crystal & space group & case & functional & remark & ionisation energy [eV] \\
\hline
Na4InBr5 & I4/m, no. 87 & (0 0 1) facet, 12.2 Å film & PBEsol & - & 5.03 \\
NaAlF4 & Cmcm, no. 63 & (1 1 0) facet, 7.1 Å film & vdW-DF2 & - & 8.65 \\
ZnIn2SnSb4 & I-42m & (100) surface, 9.6 Å film & LDA & - & 4.84 \\
Mg2Cd3S3Se2 & Imm2, no. 44 & (1 0 0) facet, 4.2 Å film & HISS & - & 6.67 \\
CsInBr3 & P-1, no. 2 & (0 1 0) facet, 7.5 Å film & HISS & - & 6.60 \\
Ba2CN2I2 & C2/m, no. 12 & (0 1 0) facet, 9.5 Å film & HSE06 & - & 5.55 \\
ZrO2 & - & film, in (110) orientation,, about 7 Å thick, with Se for the outermost O & r²SCAN & - & 4.77 \\
Ag2Cu2TeO6 & - & film, in (010) orientation,, about 9 Å thick (on the ordered crystal's own axes) & r²SCAN & not the ground state & 5.06 \\
Ag2PbBr4 & C2/m, no. 12 & (1 1 0) facet, 12.7 Å film & PBEsol & - & 6.13 \\
post-perovskite NaCoF3 & - & (1 1 0) facet, 11.4 Å film & r2SCAN+rVV10 & - & 5.13 \\
ordered In0.4Al0.6N & C2, no. 5 & (1 0 0) facet, 14.6 Å film & r²SCAN & - & 4.11 \\
HgSbTeI & Cm, no. 8 & (0 1 0) facet, 10.6 Å film & PBEsol & - & 4.89 \\